MgAg7BeIn23As16Se16 [P1] was studied in HSEsol, where its heat of formation equals -0.45 eV atom⁻¹.

Within r2SCAN, LaTaC2 [Pnma] is found to have a heat of formation of -0.44 eV atom⁻¹.

Within r2SCAN, AgCu3I4 (silver copper iodide) [R3m, #160] is found to have a heat of formation of -0.21 eV atom⁻¹.

Within r2SCAN, KPd11Ag24 intermetallic [Cm, #8] is found to have a heat of formation of -0.02 eV atom⁻¹.

Within r²SCAN+rVV10, B2AsP [Pca2_1, #29] is found to have a heat of formation of -0.30 eV atom⁻¹.

Within r2SCAN, TiNi2Pt intermetallic [P4/mmm, #123] is found to have a heat of formation of -0.66 eV atom⁻¹.

Within r2SCAN, orthorhombic barium metaniobate [C222_1, #20] is found to have a heat of formation of -3.11 eV atom⁻¹.

Sr2TaMoO6 (strontium tantalum molybdenum oxide) [I4/m, #87] was studied in r²SCAN+U, where its heat of formation equals -3.10 eV atom⁻¹.

Within HSE06, corundum iridium(III) oxide (NSP calculation) is found to have a heat of formation of -0.45 eV atom⁻¹.

Within r2SCAN, SnRh4Co4Mn4Sb3 [P4/mmm, #123] is found to have a heat of formation of -0.35 eV atom⁻¹.

Sc2CSe [P63/mmc] was studied in r2SCAN, where its heat of formation equals -1.39 eV atom⁻¹.

Ti2Sc2KB6O2 [P-3m1, #164] was studied in r2SCAN, where its heat of formation equals -1.56 eV atom⁻¹.

RbAlSe2 (rubidium aluminum selenide) [C2/c, #15] was studied in r²SCAN+rVV10, where its heat of formation equals -1.34 eV atom⁻¹.

CsTi2Ir8Sb2 (cesium titanium iridium antimonide) [Amm2, #38] was studied in r2SCAN, where its heat of formation equals -0.19 eV atom⁻¹.

LuNiAl4 intermetallic [Cmcm, #63] was studied in r2SCAN, where its heat of formation equals -0.55 eV atom⁻¹.

Within r2SCAN, Hf6(CN2)C2N3 [P-3m1] is found to have a heat of formation of -1.36 eV atom⁻¹.